{"formula": "RhSn", "sg": "P-3m1", "case": "copper replacing rhodium, site fraction 1/18", "xc": "hybrid DFT (HSE06)", "density of states N(E) averaged over approximately EF ± 0.4 eV [states/eV per atom]": 0.325}
{"formula": "Ir2Pt2Rh3", "sg": "P-1", "xc": "HISS", "density of states N(E) averaged over approximately EF ± 0.4 eV [states/eV per atom]": 0.802}
{"formula": "Ag2GaSnSe4", "sg": "I-4", "case": "Mn substituting for Ag (site 1 of 2), 1 in 10", "xc": "TM", "density of states N(E) averaged over approximately EF ± 0.4 eV [states/eV per atom]": 0.229, "spin polarization around the Fermi energy [%]": 16.96, "total spin magnetic moment of the cell [μB]": 3.104, "largest local spin magnetic moment μ_spin [μB]": 4.078}
{"formula": "Cu2HfSc3", "sg": "P4/mmm", "case": "neutral scandium-on-hafnium antisite, 24-site supercell", "xc": "DFT-PBEsol", "density of states N(E) averaged over approximately EF ± 0.4 eV [states/eV per atom]": 1.024}
{"formula": "Ag3CuZn12", "sg": "P4/mmm", "case": "mercury replacing silver (site 2 of 2), 16.7% Hg-doped", "xc": "DFT-PBEsol", "remark": "doubtful: the k-mesh, or the interpolation on it, may be too coarse", "density of states N(E) averaged over approximately EF ± 0.4 eV [states/eV per atom]": 0.298}
{"formula": "Nb2Se6Ti", "case": "arsenic replacing selenium (next to 1 Nb and 2 Ti) in a sheet, site fraction 1/18", "xc": "r2SCAN-L", "density of states N(E) averaged over approximately EF ± 0.4 eV [states/eV per atom]": 0.493}
{"formula": "D019 SnTi3", "case": "sodium replacing tin, site fraction 1/6", "xc": "r2SCAN+SOC", "density of states N(E) averaged over approximately EF ± 0.4 eV [states/eV per atom]": 1.074}
{"formula": "Hf3Se6Te2V", "sg": "Pm", "xc": "HSE06+D3(BJ)", "density of states N(E) averaged over approximately EF ± 0.4 eV [states/eV per atom]": 0.248, "spin polarization around the Fermi energy [%]": 24.27, "largest local spin magnetic moment μ_spin [μB]": 1.853}
{"formula": "BaGe2LaRu2", "sg": "P4mm", "case": "silver replacing ruthenium, site fraction 1/8", "xc": "DFT-PBEsol", "density of states N(E) averaged over approximately EF ± 0.4 eV [states/eV per atom]": 0.683}
{"formula": "δ-WN", "sg": "P-6m2", "xc": "r2SCAN+rVV10+SOC", "density of states N(E) averaged over approximately EF ± 0.4 eV [states/eV per atom]": 0.514}
{"formula": "Pd5Zn", "sg": "P-62m", "case": "neutral palladium vacancy (next to 9 Pd and 3 Zn), 36-site supercell", "xc": "DFT (r2SCAN)", "density of states N(E) averaged over approximately EF ± 0.4 eV [states/eV per atom]": 1.163}
{"formula": "NbTa5Ti2", "sg": "I4/mmm", "case": "neutral tantalum-on-titanium antisite, 32-site supercell", "xc": "hybrid DFT (HSE06)", "density of states N(E) averaged over approximately EF ± 0.4 eV [states/eV per atom]": 1.194}